Calculated properties

r²SCAN run on (100) IrLaO₃ surface (space group #62), 2 O termination above La finished: surface formation energy = 1.5 J/m^2
r²SCAN run on LiTaF6 (space group R-3), (11-26) surface, ending in F over 2 F finished: surface formation energy = 0.2 J/m^2
r²SCAN run on Mg2Te3O8 (space group C2/c), (001) surface, ending in O over Te finished: surface formation energy = 0.5 J/m^2
r²SCAN run on Ag5Hg4P8Cl5 (space group C2/m), (001) surface, ending in half a plane of Ag over 2 Cl finished: surface formation energy = 0.4 J/m^2
r²SCAN run on (111̄) F₂In surface (space group #15), half a plane of In termination above F finished: surface formation energy = 0.5 J/m^2
r²SCAN run on (103) EuP₂Rh₂ surface (space group #139), Rh termination above P finished: surface formation energy = 0.8 J/m^2
r²SCAN run on (001) GeIrSc surface (space group #62), Sc termination above Ge finished: surface formation energy = 2.0 J/m^2
r2SCAN+rVV10 run on (130) zirconium trisulphide surface (space group #63), S termination above S and ZrS finished: surface formation energy = 0.4 J/m^2
r²SCAN run on (100) copper(II) hexafluorotitanate surface (space group #2), half a plane of Cu termination above F finished: surface formation energy = 0.3 J/m^2
r²SCAN run on (001) AsSeTi surface (space group #71), Se termination above Ti finished: surface formation energy = 1.1 J/m^2
r²SCAN run on (110) strontium dialuminate surface (space group #15), AlO termination above O finished: surface formation energy = 1.6 J/m^2
r²SCAN run on (100) Au₄Si₄Sr₃ surface (space group #71), Au4Si4Sr3 termination above Au4Si4Sr3 finished: surface formation energy = 0.9 J/m^2
r²SCAN run on (102̄) Na₂O₃Zn₂ surface (space group #14), Na termination above Zn finished: surface formation energy = 0.6 J/m^2
r2SCAN+rVV10 run on (110) Ba₂BiCa₂SSb surface (space group #107), half a plane of Ca termination above Ba₂BiSbS finished: surface formation energy = 0.5 J/m^2
r²SCAN run on (112) AgF₆Pt surface (space group #2), F termination above F and 4 F finished: surface formation energy = 0.3 J/m^2
r²SCAN run on (112) Ag₃InO₈P₂ surface (space group #12), O termination above O, O and O finished: surface formation energy = 0.6 J/m^2
r²SCAN run on (0001) Al₃Ca₂Pd surface (space group #194), half a plane of Pd termination above Ca finished: surface formation energy = 1.2 J/m^2
r²SCAN run on (021) NbSnTi surface (space group #63), Sn termination above Nb finished: surface formation energy = 2.0 J/m^2
r²SCAN run on (021) OSc₄Y surface (space group #63), Sc termination above Sc and ScO finished: surface formation energy = 1.2 J/m^2
r²SCAN run on (010) Ba₄O₁₀Ru₃ surface (space group #64), O termination above Ba and RuO finished: surface formation energy = 0.7 J/m^2
r²SCAN run on ErAl2Ge2 (space group P-3m1), (10-10) surface, ending in half a plane of Er over AlGe finished: surface formation energy = 1.1 J/m^2
r2SCAN+U run on (112̄12) NiO₈Se₂Sr surface (space group #148), O (out of SrNiSe₂O₆) termination above O, SrNiSe₂O₅ (out of SrNiSe₂O₆) and O finished: surface formation energy = 0.5 J/m^2
r²SCAN run on (111) CaLa₂O₆Ti surface (space group #14), O termination above O and 2 O finished: surface formation energy = 1.0 J/m^2
r²SCAN run on orthorhombic LaTiO3 (space group Pnma), (001) surface, ending in 2 O over O finished: surface formation energy = 1.2 J/m^2